Computed values

## ZnMgSiGeO6 in R3
PBE results
one-third of the trace of the high-frequency dielectric tensor: 3.763
direction-averaged n(0): 1.940
birefringence (ne − no): -0.049

## β-RuP4 in P-1, neutral P vacancy (site 2 of 6), 30-atom cell, P-rich growth conditions
PBEsol results
defect formation enthalpy ΔHf: 3.29 eV

## Al (110) surface, 12.8 Å thick film
PBE results
remark: doubtful: it includes the strain energy of another functional's geometry
E_surf: 0.98 J m⁻²
experimental value: Al (Fm-3m): mean surface energy = 1.08 J/m² (polycrystal)

## AlBN2 in R3m, neutral N vacancy (next to 1 Al and 3 B), vs. pure elements, 28 atoms/cell
PBEsol results
defect formation enthalpy ΔHf: 4.64 eV

## ZnTe (110) surface, 17.2 Å thick film
bond-order (force field) results
E_surf: 0.74 J m⁻²
experimental value: surface energy = 0.56 J/m² ((110) face, fracture energy, fracture experiments)

## ferroelectric TaLiO3 (11-20) surface in R3c, 10.3 Å thick film
LDA results
EA: 3.80 eV

## full-Heusler SnCo2V, Pb atom occupying a Sn lattice site, on 1 of 8 sublattice sites
PET-OMat-S (machine-learned potential) results
ΔE_sub: 1.52 eV

## Ni3Co3FePt in C2/m
revPBE results
remark: doubtful: it includes the strain energy of another functional's geometry
energy relative to the composition-weighted average of PtFeNi6 and PtFeCo6 in their Fm-3m forms: 0.494 meV atom⁻¹

## ordered HgTe0.75S0.25 in P-43m
SCAN results
computed electronic band gap: 0.00 eV

## SnMg14Sb in Amm2, neutral Sb-on-Mg antisite (site 5 of 7), vs. pure elements, 32 atoms/cell
MACE-MPA-0 (machine-learned potential) results
defect formation enthalpy ΔHf: -0.30 eV

## Ta2C in R-3m
PBE results
remark: doubtful: it includes the strain energy of another functional's geometry
formation energy per atom: -0.52 eV per atom
experimental value: Ta2C (P-3m1): formation enthalpy = -197.5 kJ/mol (298 K)

## wurtzite MgTe (10-10) surface, 4.0 Å thick film
r2SCAN results
VBM depth below vacuum: 6.06 eV